[r2SCAN on r2SCAN+rVV10 geometries] amorphous phase of Hf2Si2O5N2, reaction Hf-O + H2 → Hf-H + H-O of one molecule with one Hf-O bond, at one 2.11 Å bond picked for a low product, with the attacked Hf bonded to 4 O and 2 N, and the leaving O to 3 Hf at angles of 91° and 122° to the bond (remark: not checked against measurements; a learned potential made the glass; the search is unsure in glasses with a metal): energy of the molecule beside the bond before it reacts (relative to the free gas and the empty glass) = 0.95 eV
[r2SCAN+rVV10] amorphous As2Se3, reaction Se-Se + H2O → Se-OH + H-Se of one molecule with one Se-Se bond, at one 2.46 Å bond picked for a low transition state, with the attacked Se bonded to 1 As and 1 Se, and the leaving Se to 1 As and 1 Se at an angle of 80° to the bond (remark: not checked against measurements; a learned potential made the glass): energy of the molecule beside the bond before it reacts (relative to the free gas and the empty glass) = -0.23 eV
[r2SCAN on r2SCAN+rVV10 geometries] amorphous phase of GeS2, reaction Ge-S + HCl → Ge-Cl + H-S of one molecule with one Ge-S bond, attack on the Ge of an GeS2 unit at one 2.34 Å bond chosen for a low saddle point, leaving S shared by 2 Ge with a bridging angle of 83° (remark: not checked against measurements; a learned potential made the glass): energy of the molecule beside the bond before it reacts (relative to the free gas and the empty glass) = 0.19 eV
[rev-vdW-DF2 on r2SCAN+rVV10 geometries] amorphous Ta2O5, reaction Ta-O + HCl → Ta-Cl + H-O of one molecule with one Ta-O bond, at one 2.01 Å bond picked for a low transition state, with the attacked Ta bonded to 5 O, and the leaving O to 3 Ta at angles of 100° and 141° to the bond (remark: not checked against measurements; a learned potential made the glass; the search is unsure in glasses with a metal): energy of the molecule beside the bond before it reacts (relative to the free gas and the empty glass) = 0.14 eV
[r2SCAN on r2SCAN+rVV10 geometries] amorphous SiBCN containing 8 atomic percent hydrogen (modeled as Si28B24N54C8H10), reaction B-C + CH3OH → B-OCH3 + H-C of one molecule with one B-C bond, for a representative 1.6 Å bond between the B under attack (bound to 2 N, 1 C) and the leaving-group C (bound to 4 B, at 108°, 118° and 119° to the bond) (remark: not checked against measurements; the glass is a bond-switching model; this glass's gap and easiest reactions may be those of defects): energy of the molecule beside the bond before it reacts (relative to the free gas and the empty glass) = -0.46 eV
[r2SCAN+rVV10] non-crystalline SiOₓ of composition x = 1.5 (Si44O66 cell), reaction Si-O + HCl → Si-Cl + H-O of one molecule with one Si-O bond, scission of a representative 1.63 Å bond, with 4 O around the attacked silicon and 2 Si subtending 156° at the leaving oxygen (remark: not checked against measurements; the glass is a bond-switching model): energy of the molecule beside the bond before it reacts (relative to the free gas and the empty glass) = -0.14 eV
[rev-vdW-DF2 on r2SCAN+rVV10 geometries] amorphous Zr2Al2O7, reaction Zr-O + HBr → Zr-Br + H-O of one molecule with one Zr-O bond, at one 2.19 Å bond picked as typical, with the attacked Zr bonded to 7 O, and the leaving O to 1 Al and 3 Zr at angles of 101°, 105° and 114° to the bond (remark: not checked against measurements; a learned potential made the glass; other bonds change too; the search is unsure in glasses with a metal): energy of the molecule beside the bond before it reacts (relative to the free gas and the empty glass) = 4.13 eV
[r2SCAN+rVV10] amorphous phase of LaAlO3, reaction Al-O + H2 → Al-H + H-O of one molecule with one Al-O bond, one representative site: d(Al–O) = 1.76 Å, attacked Al neighbors 4 O, leaving O neighbors 2 Al + 1 La, ∠Al–O–X = 113°, 125° from this bond (remark: not checked against measurements; a learned potential made the glass; other bonds change too; the search is unsure in glasses with a metal): energy of the molecule beside the bond before it reacts (relative to the free gas and the empty glass) = 0.95 eV
[rev-vdW-DF2 on r2SCAN+rVV10 geometries] hydrogenated amorphous silicon, with 10% H (modelled as H12Si108), reaction Si-H + HBr → Si-Br + H2 of one molecule with one Si-H bond, at one 1.5 Å bond picked as typical, with the attacked Si bonded to H at 1.50, Si at 2.33, Si at 2.35 and Si at 2.48 Å, and the leaving H to 1 Si (remark: not checked against measurements; a learned potential made the glass; some cells of the glass have a lower form): energy of the molecule beside the bond before it reacts (relative to the free gas and the empty glass) = 1.05 eV
[rev-vdW-DF2 on r2SCAN+rVV10 geometries] hydrogenated amorphous silicon carbonitride (SiCN:H) with 21% H (modelled as Si46N32C26H28), reaction Si-C + H2 → Si-H + H-C of one molecule with one Si-C bond, at one 1.9 Å bond picked as typical, with the attacked Si bonded to 3 N and 1 C, and the leaving C to 1 H and 3 Si at angles of 87°, 123° and 136° to the bond (remark: not checked against measurements; the glass is a bond-switching model; this glass's gap and easiest reactions may be those of defects): energy of the molecule beside the bond before it reacts (relative to the free gas and the empty glass) = 0.17 eV
[r2SCAN on r2SCAN+rVV10 geometries] Si30B8O72 model of borosilicate glass with four B for every 15 Si, reaction B-O + HCl → B-Cl + H-O of one molecule with one B-O bond, attack on B in one BO3 unit, breaking a representative 1.36 Å bond to the O that bridges 1 B and 1 Si at 149° (remark: not checked against measurements; the glass is a bond-switching model): energy of the molecule beside the bond before it reacts (relative to the free gas and the empty glass) = -0.02 eV
[PBE0-D3(BJ) on r2SCAN+rVV10 geometries] amorphous GeSe2, reaction Ge-Se + HBr → Ge-Br + H-Se of one molecule with one Ge-Se bond, at one 2.44 Å bond picked for a low product, with the attacked Ge bonded to 2 Se, and the leaving Se to 2 Ge at an angle of 94° to the bond (remark: not checked against measurements; a learned potential made the glass): energy of the molecule beside the bond before it reacts (relative to the free gas and the empty glass) = -0.25 eV
[rev-vdW-DF2 on r2SCAN+rVV10 geometries] amorphous phase of SnO2, reaction Sn-O + H2O → Sn-OH + H-O of one molecule with one Sn-O bond, bond selected as typical, Sn–O distance 2.22 Å, first shell of 7 O for the attacked Sn and 3 Sn for the leaving O, Sn–O–Sn angles involving the bond 113°, 139° (remark: not checked against measurements; a learned potential made the glass; other bonds change too; the search is unsure in glasses with a metal): energy of the molecule beside the bond before it reacts (relative to the free gas and the empty glass) = 0.76 eV
[r2SCAN+rVV10] amorphous SiOₓ with x = 1.75 (modelled as Si40O70), reaction Si-Si + NH3 → Si-NH2 + H-Si of one molecule with one Si-Si bond, at one 2.32 Å bond picked as typical, with the attacked Si bonded to 3 O and 1 Si, and the leaving Si to 2 O and 2 Si at angles of 106°, 106° and 117° to the bond (remark: not checked against measurements; the glass is a bond-switching model; other bonds change too): energy of the molecule beside the bond before it reacts (relative to the free gas and the empty glass) = -0.17 eV
[PBE0-D3(BJ) on r2SCAN+rVV10 geometries] low-k organosilicate glass (SiCOH) with a 1:3 CH3:Si ratio (Si30C10O55H30 supercell), reaction Si-CH3 + CH3OH → Si-OCH3 + CH4 of one molecule with one Si-CH3 bond, single site chosen for a low-energy transition state: bond length 1.83 Å, Si under attack with 3 O and 1 C neighbors, departing C with 3 H and 1 Si neighbors and angles to the bond of 108°, 112° and 113° (remark: not checked against measurements; the glass is a bond-switching model): energy of the molecule beside the bond before it reacts (relative to the free gas and the empty glass) = -0.47 eV
[r2SCAN on r2SCAN+rVV10 geometries] amorphous CaMgSi2O6, reaction Mg-O + NH3 → Mg-NH2 + H-O of one molecule with one Mg-O bond, at one 1.99 Å bond picked as typical, with the attacked Mg bonded to 5 O, and the leaving O to 1 Si, 1 Mg and 1 Ca at angles of 101° and 114° to the bond (remark: not checked against measurements; a learned potential made the glass; other bonds change too; the search is unsure in glasses with a metal): energy of the molecule beside the bond before it reacts (relative to the free gas and the empty glass) = 0.13 eV
[r2SCAN on r2SCAN+rVV10 geometries] amorphous phase of GeSe, reaction Ge-Ge + H2 → Ge-H + H-Ge of one molecule with one Ge-Ge bond, at one 2.5 Å bond picked for a low product, with the attacked Ge bonded to 3 Se and 1 Ge, and the leaving Ge to 4 Ge at angles of 82°, 107° and 112° to the bond (remark: not checked against measurements; a learned potential made the glass): energy of the molecule beside the bond before it reacts (relative to the free gas and the empty glass) = 0.48 eV